Within hybrid DFT (HSE06), near-interfacial V_O in an amorphous SiO2/InGaZnO4 bilayer, both layers amorphous (z = 3.0 Å into a-SiO2 (z = 0 at interface 2), bonding neighbors: 2 Si) (remark: one site in one model; one charge is only metastable; not converged with the cell's size; this method missed its lab check) is found to have a transition level above valence band of amorphous InGaZnO4 (+2/+1) of 5.83 eV, a transition level below conduction band of amorphous InGaZnO4 (+2/+1) of -3.20 eV, a transition level above valence band of amorphous SiO2 (+2/+1) of 6.79 eV, a transition level below conduction band of amorphous SiO2 (+2/+1) of 0.69 eV, a transition level above valence band of amorphous InGaZnO4 (+2/0) of 4.15 eV and a transition level below conduction band of amorphous InGaZnO4 (+2/0) of -1.53 eV.

interstitial H near the interface of amorphous Al2O3 on amorphous InGaZnO4 (5.2 Å into the amorphous Al2O3 from interface 2, bonded to 1 O at charge +1, bonded to 3 Al at charge -1) was studied in HISS (remark: one site in one model; a metastable level in HSE06; its depth differs with its charge; the same calculation in HSE06 missed its lab check), where its transition level above valence band of amorphous InGaZnO4 (0/-1) equals 2.70 eV.

Within DFT (r2SCAN), interstitial O near the interface of amorphous HfO2 on amorphous InGaZnO4 (0.5 Å into the amorphous HfO2 from interface 1, bonded to 1 Hf + 1 O + 1 Zn at charge 0, bonded to 1 Hf + 1 In + 1 Zn at charge -2) (remark: one site in one model; a metastable level in HSE06; includes a wider rearrangement of the stack; not converged with the cell's size; its depth differs with its charge; the same calculation in HSE06 missed its lab check) is found to have a transition level above valence band of amorphous InGaZnO4 (-1/-2) of 0.76 eV.